La$_2$Au$_3$Zn$_4$In (P-4m2, no. 115)
functional: r2SCAN
V/N: 21.1 Å3/atom

Mg$_5$In$_3$ (Cmmm, no. 65)
functional: r2SCAN
5s orbital population per In atom (occupied states): 1.6
occupied In 5s band centre relative to E$_F$: -5.43 eV
5p orbital population per In atom (occupied states): 3.1
occupied In 5p band centre relative to E$_F$: -2.74 eV